Computed values

According to PBEsol on HSE06 geometries, Fe on Ti's site in rutile TiO2 (P42/mnm) (charge +1, spin 3/2, about C2v symmetry, nucleus: O with 1 Fe at 1.77 Å and 2 Ti at 2.11 Å, 1.77 Å from the atom with the most spin) (remark: this charge is never the stable one; the ground state is unsure) has an isotropic ¹⁷O hyperfine coupling a of -2.69 MHz, an axial ¹⁷O hyperfine coupling b (A∥ = a + 2b) of 7.17 MHz, a quadrupole coupling eQVzz/h of ¹⁷O of -6.17 MHz and a net spin on the atom (in its Voronoi cell) of 0.161 electrons.